DFT (r2SCAN) run on Fe1 Ge2 Ni1 P6 (#5) finished: net magnetic moment = 0.0 μB/atom
r2SCAN+rVV10 run on vacancy-ordered double perovskite cesium hexaiodoplatinate finished: net magnetic moment = 0.0 μB/atom
r2SCAN+rVV10 run on MgGaB6 (Cmce) finished: net magnetic moment = 0.0 μB/atom
r2SCAN+rVV10 run on La4 Si3 (#220) finished: net magnetic moment = 0.0 μB/atom
DFT (r2SCAN) run on C2 Nb1 Zr1 (#129) finished: net magnetic moment = 0.0 μB/atom
HSE06+D3 run on Cl1 Ga1 Te1 (#61) finished: net magnetic moment = 0.0 μB/atom
DFT (r2SCAN) run on Ga1 In2 O4 (#227) finished: net magnetic moment = 0.0 μB/atom
r2SCAN+U run on Cr1 Mg2 O8 Ta2 (#2) finished: net magnetic moment = 0.0 μB/atom
r2SCAN+rVV10 run on Li1 Mg1 O3 Ta1 (#8) finished: net magnetic moment = 0.0 μB/atom
r2SCANh run on ZrSnN2 (R3m) finished: net magnetic moment = 0.0 μB/atom
r2SCAN+U run on Ni2 O6 Se1 Zn1 (#8) finished: net magnetic moment = 0.0 μB/atom
r2SCAN+D4 run on C2 Hf1 Y2 (#164) (remark: the magnetic order is undecided) finished: net magnetic moment = 0.1 μB/atom
DFT (r2SCAN) run on SnGeTe2 (R-3m) finished: net magnetic moment = 0.0 μB/atom
r2SCANh run on Be1 Mg1 S4 Zn2 (#121) finished: net magnetic moment = 0.0 μB/atom
HSEsol run on Ba2 F1 O4 Rb1 Si1 (#140) finished: net magnetic moment = 0.0 μB/atom
HSE06+D3 run on KLi4Mg2Bi2Sb (R3m) finished: net magnetic moment = 0.0 μB/atom
DFT (r2SCAN) run on O3 Si1 Tl2 (#36) finished: net magnetic moment = 0.0 μB/atom
DFT (r2SCAN) run on Pd2 Sr1 Zn2 (#139) finished: net magnetic moment = 0.0 μB/atom
DFT (r2SCAN) run on B4 C1 N2 (#74) finished: net magnetic moment = 0.0 μB/atom
r2SCAN+D4 run on B1 Y1 (#166) finished: net magnetic moment = 0.0 μB/atom
DFT (r2SCAN) run on PdBe4Al (F-43m) finished: net magnetic moment = 0.0 μB/atom
r2SCAN+rVV10 run on V2WO8 (Cmm2) finished: net magnetic moment = 0.0 μB/atom
DFT (PBEsol) run on Ba1 Be2 Ir2 (#139) finished: net magnetic moment = 0.0 μB/atom
DFT (r2SCAN) run on Ba1 O3 (#41) finished: net magnetic moment = 0.0 μB/atom
DFT (r2SCAN) run on Sr8Zr2Ta19Fe19Co2Sb21S8 (Imm2) finished: net magnetic moment = 0.0 μB/atom
hybrid DFT (HSE06) run on CaGa2O4 (R-3m) finished: net magnetic moment = 0.0 μB/atom
DFT (r2SCAN) run on Ag1 Cu4 O8 Y1 (#82) finished: net magnetic moment = 0.0 μB/atom
hybrid DFT (HSE06) run on chalcopyrite CuGaTe2 (I-42d) finished: net magnetic moment = 0.0 μB/atom
r2SCAN+U run on Ni2 O8 Pd3 (#166) finished: net magnetic moment = 0.0 μB/atom
DFT (r2SCAN) run on Be1 F1 Sb1 Sr1 (#129) finished: net magnetic moment = 0.0 μB/atom
r2SCANh run on Cu2MnF6 (C2/m) finished: net magnetic moment = 0.0 μB/atom
r2SCAN+U run on Ca2 Co11 O22 (#1) (remark: the magnetic order is undecided) finished: net magnetic moment = 0.0 μB/atom